adsorbed HI + adsorbed F → adsorbed HF + adsorbed I over Mo(110)
functional: optB88-vdW//rev-vdW-DF2
remark: the same calculation in rev-vdW-DF2 missed its lab check
activation barrier with respect to the separately adsorbed reactants: 0.05 eV

amorphous Ga-Zn oxide (Ga:Zn = 2:1), O atom (bonded to 2 Ga and 1 Zn; 3.53 Å from the defect) at interstitial H (charge -1; as H on metal; nearest metals Ga at 1.6 Å, Ga at 2.1 Å, Ga at 2.9 Å, Zn at 3.1 Å and Zn at 3.2 Å)
functional: r2SCAN
remark: such values missed their lab check; a learned potential made the glass; usually not the lowest form at this charge; includes a lasting rearrangement of the glass
¹⁷O quadrupolar coupling constant C_Q: 3.77 MHz
quadrupole asymmetry parameter η: 0.72